| Crystal | Symmetry | Functional | Remark | Result |
|---|---|---|---|---|
| Ba2Al3GaO8 | P1 | MACE-MPA-0 (machine-learned potential) | - | Hill shear modulus 39.70 GPa; isotropic Young's modulus in the Voigt–Reuss–Hill (VRH) scheme 102.2 GPa; maximum zone-centre phonon frequency ω_max of the modelled cell 886.3 1/cm; mixing energy relative to BaAl2O4 and BaGa2O4 in the Ama2 structure 1.761 meV/atom; Poisson's ratio (Hill) 0.286; speed of sound (longitudinal, polycrystalline) 5.641 km s⁻¹ |
| InGa5B2As8 | R3m | MACE-MPA-0 (machine-learned potential) | - | Hill shear modulus 31.23 GPa; isotropic Young's modulus in the Voigt–Reuss–Hill (VRH) scheme 81.28 GPa; elastic stiffness coefficient c11 113.8 GPa; elastic stiffness coefficient c12 49.65 GPa; elastic stiffness coefficient c13 38.72 GPa; elastic stiffness coefficient c33 132.8 GPa |
| Sc2PbHfO6 | R3 | PBEsol | - | Hill shear modulus 62.66 GPa; isotropic Young's modulus in the Voigt–Reuss–Hill (VRH) scheme 165.2 GPa; elastic stiffness coefficient c11 270.6 GPa; elastic stiffness coefficient c12 138.6 GPa; elastic stiffness coefficient c13 94.21 GPa |
| Zr2VW | R-3m | MACE-MPA-0 (machine-learned potential) | - | Hill shear modulus 30.86 GPa; isotropic Young's modulus in the Voigt–Reuss–Hill (VRH) scheme 85.59 GPa; elastic stiffness coefficient c11 164.7 GPa; elastic stiffness coefficient c12 103.8 GPa; elastic stiffness coefficient c13 108.3 GPa; elastic stiffness coefficient c33 161.0 GPa |
| Pb4SnTe5 | Immm | PBEsol | - | Hill shear modulus 27.98 GPa; isotropic Young's modulus in the Voigt–Reuss–Hill (VRH) scheme 69.59 GPa; Poisson's ratio (Hill) 0.243; speed of sound (longitudinal, polycrystalline) 3.214 km s⁻¹; speed of sound (shear waves, polycrystal) 1.872 km s⁻¹ |
| In3Al2GaP6 | C2/m | PET-OMAD-S (machine-learned potential) | - | Hill shear modulus 49.76 GPa; isotropic Young's modulus in the Voigt–Reuss–Hill (VRH) scheme 125.2 GPa; maximum zone-centre phonon frequency ω_max of the modelled cell 325.3 1/cm; mixing energy relative to InAlP2 and InGaP2 in the R-3m structure 0.473 meV/atom; Poisson's ratio (Hill) 0.258; speed of sound (longitudinal, polycrystalline) 5.531 km s⁻¹ |
| BaLaSn2O6 | Fm-3m | PBEsol | - | Hill shear modulus 71.94 GPa; isotropic Young's modulus in the Voigt–Reuss–Hill (VRH) scheme 182.8 GPa; elastic stiffness coefficient c11 254.4 GPa; elastic stiffness coefficient c12 71.78 GPa; elastic stiffness coefficient c44 61.29 GPa; Poisson's ratio (Hill) 0.270 |
| Si3GeSn2 | I-4m2 | LDA | - | Hill shear modulus 44.40 GPa; isotropic Young's modulus in the Voigt–Reuss–Hill (VRH) scheme 110.2 GPa; elastic stiffness coefficient c11 136.2 GPa; elastic stiffness coefficient c12 26.00 GPa; elastic stiffness coefficient c13 49.63 GPa |
| CuNbVO6 | P1 | MACE-MPA-0 (machine-learned potential) | - | Hill shear modulus 21.84 GPa; isotropic Young's modulus in the Voigt–Reuss–Hill (VRH) scheme 51.78 GPa; maximum zone-centre phonon frequency ω_max of the modelled cell 841.5 1/cm; Poisson's ratio (Hill) 0.185; speed of sound (longitudinal, polycrystalline) 3.786 km s⁻¹; speed of sound (shear waves, polycrystal) 2.353 km s⁻¹ |
| Ba2Li2CoO2Se2 | I4/mmm | PET-OMat-S (machine-learned potential) | doubtful: it relaxed to a cell whose proportions differ from the given one's by over 8% | Hill shear modulus 33.32 GPa; isotropic Young's modulus in the Voigt–Reuss–Hill (VRH) scheme 83.70 GPa; elastic stiffness coefficient c11 107.1 GPa; elastic stiffness coefficient c12 52.80 GPa; elastic stiffness coefficient c13 37.20 GPa; elastic stiffness coefficient c33 67.18 GPa |
| W8NbMo | P-1 | PET-OMat-S (machine-learned potential) | - | Hill shear modulus 123.2 GPa; isotropic Young's modulus in the Voigt–Reuss–Hill (VRH) scheme 321.8 GPa; maximum zone-centre phonon frequency ω_max of the modelled cell 263.8 1/cm; mixing energy relative to W4Mo and W4Nb in the I4/m structure -3.221 meV/atom; Poisson's ratio (Hill) 0.306; speed of sound (longitudinal, polycrystalline) 5.106 km s⁻¹ |
| Ba3Al2WO9 | P-3m1 | PET-OMat-S+D3(BJ) (machine-learned potential) | - | Hill shear modulus 58.70 GPa; isotropic Young's modulus in the Voigt–Reuss–Hill (VRH) scheme 154.7 GPa; elastic stiffness coefficient c11 281.1 GPa; elastic stiffness coefficient c12 94.41 GPa; elastic stiffness coefficient c13 50.97 GPa; elastic stiffness coefficient c33 314.6 GPa |